DFT results

tetragonal Ni5PbSi (P4/mmm, #123), in the unit cell of Ni5GeSi by PBEsol+DMFT → largest lasting moment of a d shell in the paramagnet 0.027 μB, largest instantaneous moment of a d shell 0.946 μB, mass enhancement of the quasiparticles 1.245
hexagonal TaTiSi (P-62m, #189) by PBEsol+DMFT → largest lasting moment of a d shell in the paramagnet 0.160 μB, largest instantaneous moment of a d shell 1.617 μB, mass enhancement of the quasiparticles 1.112
tetragonal MnV4Co2Pd (I4/mmm, #139), in the unit cell of MnFe4Co2Pd by PBEsol+DMFT → largest lasting moment of a d shell in the paramagnet 0.737 μB, largest instantaneous moment of a d shell 1.954 μB, mass enhancement of the quasiparticles 1.864
orthorhombic MnFe6Ni (Pmm2, #25) by PBEsol+DMFT → largest lasting moment of a d shell in the paramagnet 3.155 μB, largest instantaneous moment of a d shell 3.418 μB